| crystal | space group | functional | result |
|---|---|---|---|
| La6RuIrPt2 | R3 | DFT (r2SCAN) | modulus of the iridium nuclear quadrupole coupling e²Qq/h 83.6 MHz; highest-frequency Ir NQR line 41.8 MHz |
| Ga2ZnIr2NiZr3 | Amm2 | DFT (r2SCAN) | modulus of the iridium nuclear quadrupole coupling e²Qq/h 756 MHz; highest-frequency Ir NQR line 378 MHz |
| Zn5IrTi2 | Pbam | DFT (r2SCAN) | modulus of the iridium nuclear quadrupole coupling e²Qq/h 272 MHz; highest-frequency Ir NQR line 151 MHz |
| Ir9Ta2Ti | P4/mmm | DFT (r2SCAN) | modulus of the tantalum nuclear quadrupole coupling e²Qq/h 53.4 MHz; highest-frequency Ta NQR line 11.4 MHz |
| IrRuCo2 | I-4m2 | DFT (r2SCAN) | modulus of the ruthenium nuclear quadrupole coupling e²Qq/h 6.20 MHz; highest-frequency Ru NQR line 1.86 MHz; main component V_zz of the EFG tensor at Ir -2.78 ×10²¹ V/m²; EFG asymmetry parameter η at the Ir site 0.00 |
| Au2Pt5Mg | I4/mmm | DFT (r2SCAN) | modulus of the gold nuclear quadrupole coupling e²Qq/h 5.50 MHz; highest-frequency Au NQR line 2.75 MHz |
| In7Ir2La | I4/mmm | DFT (r2SCAN) | modulus of the iridium nuclear quadrupole coupling e²Qq/h 82.6 MHz; highest-frequency Ir NQR line 41.3 MHz |
| IrNi3La2Sb4 | P-4m2 | DFT (r2SCAN) | modulus of the iridium nuclear quadrupole coupling e²Qq/h 241 MHz; highest-frequency Ir NQR line 121 MHz |
| Au2CuTe4 | C2/m | DFT (r2SCAN) | modulus of the gold nuclear quadrupole coupling e²Qq/h 27.4 MHz; highest-frequency Au NQR line 14.2 MHz |
| SrLa2Bi2 | P4/mbm | r²SCAN+rVV10 | modulus of the lanthanum nuclear quadrupole coupling e²Qq/h 37.5 MHz; highest-frequency La NQR line 7.63 MHz; main component V_zz of the EFG tensor at Bi -2.16 ×10²¹ V/m²; EFG asymmetry parameter η at the Bi site 0.66; modulus of the bismuth nuclear quadrupole coupling e²Qq/h 22.0 MHz; highest-frequency Bi NQR line 3.53 MHz |
| BaAuSe2O6 | C2/c | DFT (r2SCAN) | modulus of the gold nuclear quadrupole coupling e²Qq/h 314 MHz; highest-frequency Au NQR line 159 MHz |
| ZnAuIrHf | I-4m2 | DFT (r2SCAN) | modulus of the iridium nuclear quadrupole coupling e²Qq/h 335 MHz; highest-frequency Ir NQR line 168 MHz; main component V_zz of the EFG tensor at Au 5.37 ×10²¹ V/m²; EFG asymmetry parameter η at the Au site 0.00; modulus of the gold nuclear quadrupole coupling e²Qq/h 71.0 MHz; highest-frequency Au NQR line 35.5 MHz |
| KAuI4O12 | P1 | DFT (r2SCAN) | modulus of the gold nuclear quadrupole coupling e²Qq/h 179 MHz; highest-frequency Au NQR line 90.2 MHz |
| Al2Y6La | C2/m | DFT (r2SCAN) | modulus of the aluminum nuclear quadrupole coupling e²Qq/h 0.942 MHz; highest-frequency Al NQR line 0.271 MHz |
| IrTiTe4 | P2/m | r²SCAN+rVV10 | modulus of the iridium nuclear quadrupole coupling e²Qq/h 260 MHz; highest-frequency Ir NQR line 130 MHz |
| K2OsO2Cl4 | I4/mmm | DFT (r2SCAN) | modulus of the osmium nuclear quadrupole coupling e²Qq/h 1475 MHz; highest-frequency Os NQR line 738 MHz |